First-principles data

* Tl$_5$AcTe$_4$ (No. 12): r²SCAN+rVV10 mean Bader basin volume (Tl) 31.4 Å³, mean Bader basin volume (Ac) 27.8 Å³, mean Bader basin volume (Te) 43.8 Å³